Calculated properties

formula	symmetry	functional	result
HfZr2RhAu2Al3	No. 38	r2SCAN meta-GGA	ħω_p 2.84 eV; root-mean-square Fermi velocity 3.76 ×10⁵ m/s; interconnect figure of merit ρλ 25.5 ×10⁻¹⁶ Ω m²; minimum plasma energy ħω_p 2.05 eV; largest intraband plasma frequency 3.93 eV; ρ × λ (best axis) 12.5 ×10⁻¹⁶ Ω m²
CsMn2SnCl8	No. 147	r²SCAN+U+rVV10	electron DOS mass mde 0.44 m_e; effective conduction band density of states (300 K) 7.3e+18 cm⁻³; energy distance to the next-lowest conduction band with the same spin orientation 3.59 eV; spin splitting between the conduction band edges 2.94 eV; hole mass 14 m_e; hole density-of-states effective mass 12 m_e